Calculated properties

orthorhombic TlHCO2 in #52, substitutional N on the O site, in equilibrium with the host's decomposition products / r2SCAN with HSE06 band edges / formation energy with Fermi level at valence band top (charge +1): 1.83 eV / formation energy with Fermi level at valence band top (charge 0): 2.82 eV / formation energy with Fermi level at valence band top (charge -1): 4.64 eV
CaPt5 in P6/mmm, (10-11) surface, ending in half a plane of Pt over Pt and CaPt2 / DFT-r2SCAN / tensile surface stress averaged over directions: 1.6 N/m
triclinic LiMgInMo3O12 in #2, (010) slab, O-terminated, with 2 O and Mo beneath, from the bulk band edges / DFT-HSE06 / ionization energy: 9.64 eV
beta-NaFeO2-type CdGeN2, (100) slab, N-terminated, with CdGe beneath / DFT-r2SCAN / outer atoms move out from slab middle (N): 0.04 Å